First-principles data

compound	space group	case	theory	surface energy [J/m²]
orthorhombic Ag1 S1 Tl1(010) surface	Pnma, orthorhombic	film thickness 6.5 Å	r2SCAN meta-GGA	0.34
tetragonal MgIn₂Se₄ (magnesium indium selenide)	I4̄2m, tetragonal	(101) surface, film thickness 20.7 Å	GGA-PBEsol	0.48